* Pd13Ge2 (P-1): r2SCAN meta-GGA single-crystal elastic constant C11 228 GPa, single-crystal elastic constant C12 140 GPa, single-crystal elastic constant C13 137 GPa, single-crystal elastic constant C22 220 GPa, single-crystal elastic constant C23 157 GPa, single-crystal elastic constant C33 193 GPa
* NdNiGe₂ (Cmcm): r2SCAN meta-GGA single-crystal elastic constant C44 68.5 GPa, single-crystal elastic constant C55 54.3 GPa, single-crystal elastic constant C66 64.5 GPa
* C6H16Cl2P2Sn (P-1): r²SCAN+rVV10 single-crystal elastic constant C24 0.7 GPa, single-crystal elastic constant C25 0.5 GPa, single-crystal elastic constant C26 4.4 GPa, single-crystal elastic constant C34 -3.4 GPa, single-crystal elastic constant C35 -2.2 GPa, single-crystal elastic constant C36 1.4 GPa
* Ti₄ZnGa₁₁ (P4mm): r2SCAN meta-GGA single-crystal elastic constant C11 220 GPa, single-crystal elastic constant C12 65.9 GPa, single-crystal elastic constant C13 59.0 GPa, single-crystal elastic constant C33 203 GPa, single-crystal elastic constant C44 66.4 GPa, single-crystal elastic constant C66 93.0 GPa